Computed values

## Pm-3m Ca3PN(100) on Pnma SrCaGe(100)
r2SCAN+rVV10 with HSE06 band edges results
valence band lineup (Ca$_{3}$PN measured from SrCaGe): -0.72 eV
conduction band lineup (Ca$_{3}$PN measured from SrCaGe): 0.04 eV

## YGe(010)/CsGeI$_{3}$(11$\bar{2}$0) interface
r2SCAN+rVV10 results
remark: this method failed a lab check: work of separation
work per unit area to separate the interface into two free surfaces: 0.99 J m-2

## MgGeAs$_{2}$(001)/SrHfO$_{3}$(010) heterojunction
r2SCAN+rVV10 with HSE06 band edges results
valence band lineup (MgGeAs$_{2}$ measured from SrHfO$_{3}$): 2.98 eV
conduction band lineup (MgGeAs$_{2}$ measured from SrHfO$_{3}$): -1.25 eV

## ScIn$_{3}$ on O-terminated diamond(001)
DFT-r2SCAN results
energy per unit interface area: -3.62 J m-2

## largely disordered RhTi on amorphous HfO2 with 4.5 O/nm² between them
r2SCAN with HSE06 band edges results
remark: a learned potential made the glass; doubtful
Schottky barrier to the valence band: 4.048 eV

## the interface of Si0.75Ge0.25 on Si(110)
DFT-r2SCAN results
remark: the alloy is an ordered stand-in
valence band lineup (Si$_{0.75}$Ge$_{0.25}$ measured from Si): 0.18 eV
conduction band lineup (Si$_{0.75}$Ge$_{0.25}$ measured from Si): -0.09 eV

## CuAl$_{2}$(110)/Si$_{2}$CN$_{4}$(100) interface
r2SCAN+rVV10 results
remark: this method failed a lab check: work of separation
work per unit area to separate the interface into two free surfaces: 1.22 J m-2

## AgAlO$_{2}$(10$\bar{1}$0)/rhombohedral MoS$_{2}$(0001) heterojunction
r2SCAN+rVV10 with HSE06 band edges results
valence band lineup (AgAlO$_{2}$ measured from MoS$_{2}$): -0.76 eV
conduction band lineup (AgAlO$_{2}$ measured from MoS$_{2}$): 0.71 eV

## SrTe(100)/Ba$_{2}$HfS$_{4}$(001) heterojunction
r2SCAN+rVV10 with HSE06 band edges results
valence band lineup (SrTe measured from Ba$_{2}$HfS$_{4}$): 1.03 eV
conduction band lineup (SrTe measured from Ba$_{2}$HfS$_{4}$): 1.61 eV

## W$_{5}$Si$_{3}$(101)/Si$_{2}$N$_{2}$O(110) interface
r2SCAN+rVV10 results
remark: this method failed a lab check: work of separation
work per unit area to separate the interface into two free surfaces: 2.83 J m-2

## Sc$_{3}$InN(110)/LaYO$_{3}$(001) interface
r2SCAN+rVV10 results
d$_{min}$ (film–substrate): 2.03 angstrom

## HfSiO$_{4}$–crystalline NbC interface
DFT-r2SCAN results
remark: a learned potential made the glass
metal work function after separation from the dielectric: 3.689 eV
work of adhesion W$_{ad}$ for rigid separation: 1.141 J m-2

## CdS0.75Te0.25/GaSb on GaSb(110)
HSE06 with spin–orbit coupling results
valence band lineup (CdS$_{0.75}$Te$_{0.25}$ measured from GaSb): -1.356 eV
calculated band gap E$_{g}$ of CdS$_{0.75}$Te$_{0.25}$: 1.353 eV
calculated band gap E$_{g}$ of GaSb: 0.593 eV

## Pd(111) on LaOCl(001) (matlockite structure)
r2SCAN+rVV10 with HSE06 band edges results
Schottky barrier to the conduction band: 2.23 eV

## Fm-3m Li2Te(111) on P63/mmc InSe(0001)
r2SCAN+rVV10 with HSE06 band edges results
valence band lineup (Li$_{2}$Te measured from InSe): 0.84 eV
conduction band lineup (Li$_{2}$Te measured from InSe): 2.64 eV

## Ta$_{0.6}$Ba$_{0.4}$O$_{1.9}$ on GaN
dielectric-dependent PBE0 results
remark: a learned potential made the glass
calculated band gap of the dielectric: 6.416 eV

## BaAg$_{5}$(11$\bar{2}$1) on a La$_{2}$Hf$_{2}$O$_{7}$(110) substrate
r2SCAN+rVV10 with HSE06 band edges results
remark: this method failed a lab check: a barrier's change between two metals on one substrate
Schottky barrier to the conduction band: 1.86 eV
Schottky barrier to the valence band: 4.04 eV

## ScPd on AlGaN$_{2}$(000$\bar{1}$)
r2SCAN with HSE06 band edges results
remark: this method failed its lab check
Schottky barrier to the conduction band: 1.60 eV
Schottky barrier to the valence band: 2.58 eV

## C2/c Ta2O5(111) on C2/c LuNbO4(010)
r2SCAN+rVV10 results
work per unit area to separate the interface into two free surfaces: 0.99 J m-2
d$_{min}$ (film–substrate): 2.09 angstrom
interface dipole: 0.65 eV

## Mg$_{0.6}$Zr$_{0.4}$O$_{1.4}$ on Ga$_{2}$AsP
DFT-r2SCAN results
remark: a learned potential made the glass; this method failed its lab check
insulator mass density ρ: 4.091 g/cm3
ε$_{inf}$ (insulator): 3.584

## TiAl(101) bonded to MgF$_{2}$(101) (rutile structure)
r2SCAN+rVV10 with HSE06 band edges results
Schottky barrier to the conduction band: 2.75 eV

## PdSb$_{2}$(100)/LaOBr(001) interface
r2SCAN+rVV10 results
remark: this method failed a lab check: work of separation
work per unit area to separate the interface into two free surfaces: 0.23 J m-2

## interface of β-Ga$_{1.75}$In$_{0.25}$O$_{3}$ with β-Ga$_{1.25}$Al$_{0.75}$O$_{3}$ (substrate: β-Ga$_{2}$O$_{3}$(010))
a dielectric-dependent hybrid with spin–orbit coupling results
remark: this method failed a lab check: barrier for holes
valence band lineup (β-Ga1.75In0.25O3 measured from β-Ga1.25Al0.75O3): -0.074 eV

## AgScSe$_{2}$(0001)/Pd$_{3}$P$_{2}$S$_{8}$(0001) interface
r2SCAN+rVV10 results
work per unit area to separate the interface into two free surfaces: 0.31 J m-2
d$_{min}$ (film–substrate): 2.59 angstrom
interface dipole: -0.61 eV

## AgInO$_{2}$(01$\bar{1}$2)/cubic C(111) interface
r2SCAN+rVV10 results
d$_{min}$ (film–substrate): 1.41 angstrom

## TiN(100)/MnO(100) interface
r2SCAN+rVV10 results
remark: this method failed a lab check: work of separation
work per unit area to separate the interface into two free surfaces: 2.63 J m-2

## VPt on Ge(110)
DFT-r2SCAN results
energy per unit interface area: 0.71 J m-2

## Ni$_{2}$Si on Ge(001)
r2SCAN with HSE06 band edges results
Schottky barrier to the conduction band: 0.63 eV
Schottky barrier to the valence band: 0.02 eV

## YSe on O-terminated diamond(111)
r2SCAN with HSE06 band edges results
remark: this method failed its lab check
Schottky barrier to the conduction band: 4.26 eV
Schottky barrier to the valence band: 1.03 eV

## La$_{0.5}$Ta$_{0.5}$O$_{1.71}$N$_{0.19}$ on InAs
r2SCAN with hybrid band edges results
remark: a learned potential made the glass; this method failed its lab check
conduction band lineup (La$_{0.5}$Ta$_{0.5}$O$_{1.71}$N$_{0.19}$ measured from InAs): 3.13 eV
valence band lineup (InAs measured from La$_{0.5}$Ta$_{0.5}$O$_{1.71}$N$_{0.19}$): 1.565 eV

## SrN$_{2}$O$_{6}$(100)/Ba$_{4}$Sb$_{2}$O(001) heterojunction
r2SCAN+rVV10 with HSE06 band edges results
valence band lineup (SrN$_{2}$O$_{6}$ measured from Ba$_{4}$Sb$_{2}$O): -4.70 eV
conduction band lineup (SrN$_{2}$O$_{6}$ measured from Ba$_{4}$Sb$_{2}$O): 0.12 eV

## CaGe on GaN(0001)
r2SCAN with HSE06 band edges results
remark: this method failed its lab check
Schottky barrier to the conduction band: 0.86 eV
Schottky barrier to the valence band: 2.29 eV